| Compound | Space group | Case | measured | Method | Calculated minimum vertical band gap [eV] | Strain energy per atom [meV per atom] | Uniaxial stress σ (positive in tension) [GPa] |
|---|---|---|---|---|---|---|---|
| BaAl2O4 | P6322 | +1.5% uniaxial strain along [1-100], other dimensions held | unstrained BaAl2O4 (P63): band gap = 5.8 eV (approximate) | B3LYP+SOC | 5.947 | 1.523 | 2.115 |